* the reaction Mo((CH3)3CN)2(NH)* → Mo((CH3)3CN)(NH)* + (CH3)3CN* on Mo/N-terminated β-Mo2N(001): harmonic transition-state theory on optB88-vdW//rev-vdW-DF2 (remark: the same calculation in rev-vdW-DF2 missed its lab check on barriers; the program warned about an electronic state) 200 °C forward rate constant, log10(k/s⁻¹) 1.7, 300 °C forward rate constant, log10(k/s⁻¹) 3.6, 400 °C forward rate constant, log10(k/s⁻¹) 5.0, 300 °C reverse rate constant per site at unit coverages, log10(k/s⁻¹) 2.4
* wet-etch step in which aqueous F⁻ breaks the Si-Ge bond of the SiGe cluster model SiF3-GeH3, extra explicit waters: 3, etchant: 1 M, mechanism: associative, path: alternative to the lowest found: ωB97M-V/C-PCM//B3LYP-D4 (remark: this method missed its lab check; rough, as a constrained structure stands in for a saddle; ωB97M-V's barriers for Ge and SiGe are far above those from measured etch rates) activation free energy at 25 °C (largest rise from the reactants or any earlier minimum) 58.5 kJ/mol
* Cu [Fm-3m, #225], point defect I_i, host Cu forced off its site and replaced there by I, exposed to 1 bar HI + 1 bar H2, compound formation suppressed: DFT (r2SCAN) (remark: not checked against measurements; the small cell strains the interstitial, raising its energy) log₁₀ solubility of I (I/host atomic ratio) at 100 °C -90.5, log₁₀ solubility of I (I/host atomic ratio) at 400 °C -51.9, log₁₀ solubility of I (I/host atomic ratio) at 800 °C -33.9
* rearranged form of amorphous Al2O3 with OH, after adsorbing 7.2 HCl per nm², removal of one surface atom as H2O(g), 1.11 nm² cell: r2SCAN+rVV10 (remark: not checked against measurements; a rebuilt layer, which a real surface needn't reach; an upper bound; one patch of a glass that a learned potential made) ΔE_rem (minimum over sites found, any ligands supplied by the surface) 1.20 eV
* adsorbate-free W (110) facet, surface W atom (bonded to 10 W, and to 2 C and Ru of the adsorbate; level with the adsorbate-free surface's top heavy atom) beside reacted tricarbonyl(2,3-dimethylbutadiene)ruthenium (split into C8H10O2Ru (on W) and CO (on W)), coverage = 0.88/nm2: PBEsol ΔSCF on r2SCAN+rVV10 geometries (remark: its lab check passed, but had no case like this; other products may be lower) W 4f7/2 binding energy (referenced to the Fermi level, calibrated to one measured line) 31.21 eV, ΔEB(W 4f7/2) relative to the substrate line -0.18 eV
* L12 ZrRh3 [Pm-3m], (111) top surface, current in that plane and perpendicular to [10-1], single crystal with fully diffuse surfaces: r2SCAN + a Boltzmann size-effect model (remark: not checked against measurements; its bulk resistivity comes from a calculation that missed its lab check) resistivity of a 5 nm wide square wire at 295 K 27.3 uOhm cm, resistivity of a 10 nm wide square wire at 295 K 19.4 uOhm cm, resistivity of a 20 nm wide square wire at 295 K 15.4 uOhm cm
* uncovered (111) face of CoSi2 with a terminal silicon–cobalt–silicon trilayer, N atom (bonded to 2 C and Si) of intact adsorbed SiH(NMe2)3, coverage = 0.91/nm2: r2SCAN ΔSCF on r2SCAN+rVV10 geometries (remark: its lab check passed, but had no case like this; at best metastable, as a reacted form is lower; the hole is probably overscreened in this small cell; a charge-transfer final state, so the main line may lie higher) N 1s binding energy (referenced to the Fermi level, calibrated to one measured line) 400.03 eV
* gas-phase reaction Si(CH3)2(N(CH3)2)2 + SiF(OH)(OSiH3)2 → Si(CH3)2(N(CH3)2)(OSiF(OSiH3)2) + HN(CH3)2, second reactant: a molecular model of a silanol beside a fluoride; surface modeled: silica: r2SCAN-D4//ωB97X-D3(BJ) (remark: not checked against measurements; part of the path wasn't followed, so the barrier may be higher) 298 K activation enthalpy for the singlet channel measured from the separated-reactant asymptote 15.5 kJ/mol
* bixbyite In2O3, point defect Li_In, In site, CN = 6 (O), d_avg = 2.19 Å, M = 1 μB (q = -1), 0 μB (q = -2): hybrid DFT (HSE06) (remark: one charge is never the lowest (negative U); the carrier changes its orbital on the way; the host also self-traps holes; from an extrapolated curve; such barriers missed their lab check, and real ones can be far lower) classical hole-capture energy barrier from the crossing of the configuration-coordinate curves, initial charge -2 0.05 eV
* oxygen vacancy in amorphous Ga–Zn–O (Ga:Zn = 1:2), EF at the CBM, referenced to ½O2: HISS (remark: a learned potential made the glass; not checked against measurements) SD over samples of the formation energy at the ground-state site, q = +2 0.40 eV, SD over samples of the formation energy at the ground-state site, q = 0 0.17 eV
* Mg and W co-doped wurtzite AlN (25% and 8.33% of cation sites, respectively), no applied stress, one SQS realization with cell contents Al32Mg12W4N48: DFT (r2SCAN) (remark: the same calculation in r2SCAN+rVV10 missed its lab check) thickness-mode electromechanical coupling coefficient kt² 10.8 %
* *CHC(O)O → *CC(O)O + *H over Mo(321): harmonic transition-state theory on rev-vdW-DF2 (remark: this method missed its lab check on barriers) 200 °C forward rate constant, log10(k/s⁻¹) 9.8, 300 °C forward rate constant, log10(k/s⁻¹) 10.5, 400 °C forward rate constant, log10(k/s⁻¹) 10.9, 300 °C reverse rate constant per site at unit coverages, log10(k/s⁻¹) 4.6